First-principles data

Calculations on a Cl_S center in cesium palladium sulfide Cs2PdS2 (Immm) (1-in-14 replacement) with r²SCAN+D3(BJ)-ATM yield a net spin moment of the cell of 1 μB and a largest spin moment on one atom of 0.442 μB.
With SCAN+rVV10, we obtain for a Cd_Hf center in monoclinic hafnium(IV) oxide (P21/c) (dopant: Cd, 12.5%) a net spin moment of the cell of 2 μB and a largest spin moment on one atom of 0.466 μB.
Calculations on a F_O center (5-fold site) in rubidium lithium chromium oxide RbLiCrO4 (P31c) (1-in-24 replacement) with RS-DDH yield a net spin moment of the cell of 1 μB and a largest spin moment on one atom of 1.016 μB.
With MVS, we obtain for a neutral V_Cr center in strontium silver chromium selenide SrAgCrSe3 (P21/m) (24-site supercell) (remark: doubtful: the moment doesn't fit the electron count, so bands are partly filled on this k-mesh) a net spin moment of the cell of 6.854 μB and a largest spin moment on one atom of 3.266 μB.
Calculations on a C_N center (site 1 of 3) in ClN5S5 (C2/c) (1-in-20 replacement) with LDA yield a net spin moment of the cell of 0.993 μB and a largest spin moment on one atom of 0.147 μB.
With r²SCAN, we obtain for a neutral V_Hg center in ordered Cd0.25Hg0.25Zn0.5S (I-4) (32-site supercell) (remark: doubtful: the moment doesn't fit the electron count, so bands are partly filled on this k-mesh) a net spin moment of the cell of 1.546 μB and a largest spin moment on one atom of 0.224 μB.
With mBEEF, we obtain for Hg substituting for Ga (site 2 of 6) in a sheet of Ga6Te5Se (1 in 18) a net spin moment of the cell of 1 μB and a largest spin moment on one atom of 0.113 μB.
With DD-r²SCANH, we obtain for a Zr_V center (site 2 of 2) in Ag2V4O11 (silver vanadium oxide) (P-1) (1-in-8 replacement) a net spin moment of the cell of 1 μB and a largest spin moment on one atom of 0.514 μB.
With HSE06+D3(BJ), we obtain for a Ge_Ga center in GaIn5Se5Te (P3m1) (1-in-4 replacement) (remark: doubtful) a net spin moment of the cell of 0.500 μB and a largest spin moment on one atom of 0.092 μB.
With r²SCAN+D3(BJ)-ATM, we obtain for a Pd_Ga center (site 1 of 2) in calcium gallium oxide CaGa4O7 (C2/c) (dopant: Pd, 6.25%) a net spin moment of the cell of 1 μB and a largest spin moment on one atom of 0.514 μB.
Calculations on a neutral Cr_Pt center (next to 4 Cr and 8 Pt) in intermetallic CrPt6Au (P4/mmm) (32-site supercell) with r²SCAN (remark: doubtful) yield a net spin moment of the cell of 13.32 μB.
Calculations on a Cl_O center in double perovskite Ba2MgMoO6 (1-in-24 replacement) with MS0 (remark: doubtful: the moment doesn't fit the electron count, so bands are partly filled on this k-mesh) yield a net spin moment of the cell of 0.538 μB and a largest spin moment on one atom of 0.197 μB.
Calculations on a neutral F_i center in Br6GeRbSb (P312) (27-site supercell) with DD-RSH-CAM (remark: doubtful) yield a net spin moment of the cell of 1 μB.
With r²SCAN, we obtain for a neutral V_Rb center (10-fold site) in rubidium phosphide Rb2P3 (Fmmm) (30-site supercell) (remark: doubtful: the moment doesn't fit the electron count, so bands are partly filled on this k-mesh) a net spin moment of the cell of 0.704 μB and a largest spin moment on one atom of 0.069 μB.
With r²SCAN, we obtain for the lithium cobalt oxide Li17CoO18 (C2) (intermediate pair) a net spin moment of the cell of 8 μB and a largest spin moment on one atom of 2.638 μB.
With HSE06, we obtain for a Mn_Mg center (next to 4 In and 8 Mg) in ordered Mg3In0.5Al0.5 (P4/mmm) (1-in-24 replacement) (remark: doubtful) a net spin moment of the cell of 3.905 μB.
Calculations on a N_O center in gold oxide AuO (I41/a) (1-in-16 replacement) with LDA yield a net spin moment of the cell of 1 μB and a largest spin moment on one atom of 0.251 μB.
Calculations on a Co_Fe center (site 2 of 2) in iron thallium tin oxide Fe2TlSnO6 (R3) (1-in-8 replacement) with HSE06 (remark: doubtful: the cells may differ in a second way, such as a distortion that only some of them made, so their differences needn't come from the stated change) yield a net spin moment of the cell of 1.133 μB.
With PBEsol, we obtain for a neutral H_i center in lanthanum manganese gallium sulfide La3MnGaS7 (P63) (24-site supercell) (remark: not the ground state) a net spin moment of the cell of 9 μB and a largest spin moment on one atom of 3.895 μB.
Calculations on a W_Ti center in pyrochlore lutetium dititanate (1-in-8 replacement) with r²SCAN (remark: doubtful: the moment doesn't fit the electron count, so bands are partly filled on this k-mesh) yield a net spin moment of the cell of 1.892 μB and a largest spin moment on one atom of 0.829 μB.
Calculations on Re substituting for Ti in TiS2 (I41/amd) (1 in 8) with r²SCAN+rVV10 (remark: doubtful: the moment doesn't fit the electron count, so bands are partly filled on this k-mesh) yield a net spin moment of the cell of 2.773 μB and a largest spin moment on one atom of 1.524 μB.
Calculations on a Ge_Ga center in gallium aluminum arsenide GaAl5As6 (P-4m2) (1-in-4 replacement) with r²SCAN+D3(BJ) (remark: doubtful) yield a net spin moment of the cell of 0.111 μB and a largest spin moment on one atom of 0.019 μB.
With HSE06, we obtain for V substituting for Si in zinc-blende SiGe (F-43m) (1 in 27) (remark: doubtful) a net spin moment of the cell of 3 μB and a largest spin moment on one atom of 2.184 μB.
With r²SCAN+rVV10, we obtain for a Cr_Pb center in pyrite-type plumbic oxide (1-in-8 replacement) (remark: doubtful: the run may have ended in a false, metastable or unconverged electronic or spin state) a net spin moment of the cell of 1.969 μB and a largest spin moment on one atom of 1.894 μB.
Calculations on a Rh_Ti center in antiferrodistortive strontium titanium trioxide (1-in-8 replacement) with PBEsol (remark: doubtful: the cell isn't fully relaxed) yield a net spin moment of the cell of 1.002 μB and a largest spin moment on one atom of 0.538 μB.
With LDA, we obtain for a neutral V_Sb center (site 4 of 5) in Al7As2Sb5 (P1) (42-site supercell) (remark: doubtful) a net spin moment of the cell of 0.095 μB and a largest spin moment on one atom of 0.024 μB.
With DD-r²SCANH, we obtain for a neutral V_Bi center in Ba3Bi2Na3P (P31m) (27-site supercell) (remark: doubtful) a net spin moment of the cell of 1 μB.
Calculations on Rb substituting for Ba in BaMgB2O5 (C2) (1 in 6) with r²SCAN yield a net spin moment of the cell of 1 μB and a largest spin moment on one atom of 0.075 μB.
Calculations on a Cl_O center (site 4 of 5) in NaNb3O8 (sodium triniobate) (Pmmn) (1-in-32 replacement) with HISS (remark: doubtful) yield a net spin moment of the cell of 0.000 μB and a largest spin moment on one atom of 0.066 μB.
Calculations on a Zn_V center in indium orthovanadate-V (1-in-4 replacement) with PBEsol yield a net spin moment of the cell of 3 μB and a largest spin moment on one atom of 0.455 μB.
With r²SCAN, we obtain for V substituting for Si in monoclinic Cu2SiS3 (Cc) (12.5% V) a net spin moment of the cell of 1 μB and a largest spin moment on one atom of 1.303 μB.
Calculations on F substituting for O (site 2 of 3) in Cs2LiMnO4 (Cmc21) (1 in 16) with PBEsol yield a net spin moment of the cell of 9 μB and a largest spin moment on one atom of 2.180 μB.